First-principles data

According to r²SCAN, nitrogen on the oxygen site near the interface of a-SiO2 on a-InGaZnO4 (layer: amorphous SiO2, distance from interface 1: 0.3 Å, bonded atoms: 1 In + 1 Si + 1 Zn) (remark: one site in one model; includes a wider rearrangement of the stack; not converged with the cell's size; an unsure charge correction; its depth differs with its charge; the same calculation in HSE06 missed its lab check) has a (+5/+1) charge transition level above the VBM of amorphous InGaZnO4 of 0.83 eV.
At the DD-PBE0 on HSE06 geometries level, the point defect Pb_Ga in beta-Ga2O3 (charge 0, spin 1/2, on the Ga site with 6 O at a mean 2.00 Å, about Cs symmetry, nucleus: O with 3 Ga at 1.86 to 2.07 Å and 1 Pb at 2.34 Å, 2.34 Å from the atom with the most spin, mean of 2 alike) (remark: this charge is never the stable one) shows a ¹⁷O A_iso of -53.2 MHz, an A_dip(¹⁷O) (A∥ = A_iso + 2A_dip) of -11.4 MHz, a ¹⁷O quadrupole coupling constant of -2.65 MHz and a site spin magnetisation (Voronoi-cell integration) of 0.070 electrons.
At the r2SCAN+rVV10 level, polar orthorhombic HfO2 (space group 29) with cation-site Nd at 6.25% and compensating O vacancies on 1.56% of the O sublattice (film orientation (001), biaxial strain 0%, alloy model: one Hf30Nd2O63 SQS, domain state: single, tensor axes: 1 = long axis, 3 = P direction from the fluorite reference) (remark: not checked against measurements) shows a piezoelectric strain coefficient d33,f of a clamped thin film, normal to the film plane of -3.98 pm/V.
At the HISS + transition-state theory with a kT/h prefactor level, a threefold-coordinated C atom with one dangling bond and three Si neighbours, near the interface between SiO2 and the polar (0001) and (000-1) faces of 4H-SiC (model no. 3) (0.8 Å into the 4H-SiC from interface 2, the C face, (000-1), of 4H-SiC against SiO2, total charge +1, reaction: C-H + H on an anion → bare C + H2) (remark: one path at one site in one model; an end point may not be fully relaxed; the same calculation in HSE06 missed its lab check) shows a log10 of the ZPE-corrected forward rate constant in s⁻¹ at 125 °C of -17.1 and a log10 of the ZPE-corrected forward rate constant in s⁻¹ at 400 °C of -4.6.